Computed values

With DFT-r2SCAN, we obtain for a Σ5(210) grain boundary in Cu with its tight atom taken out, in a 2-fold cell a per-defect segregation energy of -1.04 eV, a γ_GB of 1.08 J/m², a GB excess volume of 0.302 Å and a specific resistance γ_R of 0.175 fΩ m².